Calculated properties

1. NbMo3(110) in Fm-3m, 6.7 Å thick film: DFT (PBEsol) work function φ 4.8 eV
2. Ir2Rh(101) in P4/mmm, 10.5 Å thick film: rev-vdW-DF2 density of electronic states g(E) within roughly 0.2 eV on either side of the Fermi level 1.191 states/eV per atom
3. InP(100) in P42/mnm, 14.3 Å thick film: DFT (PBEsol) IP 5.3 eV; vs experimental value: InP (F-43m): ionisation energy = 5.65 eV ((100) face, cleaned and annealed surface, UV photoemission)
4. CoRu3Ni3 in Imm2: PET-OMat-S (machine-learned potential) average volume per atom 12 Å^3/atom
5. Ag3In in P63/mmc, Sn substituting for In, 1 in 6: DFT (PBEsol) density of electronic states g(E) within roughly 0.4 eV on either side of the Fermi level 0.305 states/eV per atom
6. Fr2VOF5 in I4mm: DFT (r2SCAN) (remark: doubtful) harmonic mean of the directional hole effective masses 4.128 m_0
7. NiAs-type ScTe in P63/mmc, Ag dopant on a Sc site, 1 in every 18 substituted: hybrid DFT (HSE06) density of electronic states g(E) within roughly 0.4 eV on either side of the Fermi level 0.504 states/eV per atom
8. Rb3OI in Pm-3m, Te dopant on an I site, 1 in every 7 substituted: SevenNet-0 (machine-learned potential) substitutional energy 0.9 eV
9. Ba5SrS3I6 in Cm: rVV10 harmonic mean of the directional hole effective masses 0.669 m_0, ΔE_mix vs. R-3m Sr2SI2 and R-3m Ba2SI2 3.238 meV per atom
10. L12 Pt3In, Ir dopant on a Pt site, 1 in every 24 substituted: HSE12s density of electronic states g(E) within roughly 0.4 eV on either side of the Fermi level 0.546 states/eV per atom
11. Ta2Ni5 in Ibam: hybrid DFT (HSE06) computed bandgap 0.0 eV
12. SrMoO4 in P21/c, Ta dopant on a Mo site, 1 in every 4 substituted: AM05 (remark: doubtful: it includes the strain energy of another functional's geometry) substitutional energy 0.8 eV
13. In3GaN4 in I-42m, neutral Ga self-interstitial, pure-element reservoirs, 32-atom supercell: DFT (r2SCAN) energy of formation 5.6 eV
14. Hf2Zr2Co2In5 in P2/m, neutral Co-on-Zr antisite defect, supercell size: 33 atoms: DFT (PBEsol) density of electronic states g(E) within roughly 0.4 eV on either side of the Fermi level 0.610 states/eV per atom, spin polarization around the Fermi energy -6.54 %, net spin magnetization integrated over the cell 1.503 Bohr magnetons, max. atomic spin moment ms 1.403 Bohr magnetons
15. Al3AsSb2(100) in I-4m2, 4.3 Å thick film: HISS IP 5.8 eV
16. Bi2OS2 in P4/nmm: EV93 threshold energy for strong absorption (10 per micrometer) 1.644 eV, optical reflectance for 589 nm light 43.37 %, n at 589 nm 4.192, extinction coefficient k at 589 nm 1.629, n at 193 nm 1.176, extinction coefficient k at 193 nm 2.146
17. Ga2SSeTe(010) in Cm, 9.7 Å thick film: DFT (LDA) IP 5.7 eV
18. SnTaVS6 in Cm: MS-B86bl (remark: doubtful: it includes the strain energy of another functional's geometry) formation enthalpy -0.7 eV atom⁻¹
19. MoFe4Pt in F-43m, Pb substituting for Mo, 1 in 4: DFT (PBEsol) (remark: doubtful) density of electronic states g(E) within roughly 0.4 eV on either side of the Fermi level 0.847 states/eV per atom, spin polarization around the Fermi energy -0.75 %, net spin magnetization integrated over the cell 28.02 Bohr magnetons, max. atomic spin moment ms 1.899 Bohr magnetons
20. Ni3Cu(110) in P4/mmm, 3.5 Å thick film: mBEEF (remark: doubtful: it includes the strain energy of another functional's geometry) surface energy γ 2.0 J m-2
21. VMn3Te8, Ga dopant on a Mn site in a sheet, 1 in every 9 substituted: r2SCAN+rVV10 max. atomic spin moment ms 3.619 Bohr magnetons
22. Ga3Al2P3Sb2(11-20) in R3m, 8.1 Å thick film: HISS+SOC computed lowest direct bandgap 2.067 eV
23. HfPtGe(10-10) in P-62m, 11.6 Å thick film: DFT (r2SCAN) surface energy γ 2.2 J m-2
24. ZrSnTe4 in P2/m, nanosheet, number of layers: 2: r2SCAN+D3(BJ)-ATM computed bandgap 0.0 eV